Calculated properties

[r²SCAN] orthorhombic intermetallic Sr₂Au in Pnnm, orthorhombic: G = 11 GPa, elastic modulus = 28 GPa
[r²SCANh] monoclinic zinc scandium oxide ZnSc₂O₄ in C2/m, monoclinic: theoretical direct band gap = 4.30 eV, crystallographic density Dx = 4.45 g/cc, decomposition energy (negative if stable) = 126 meV/atom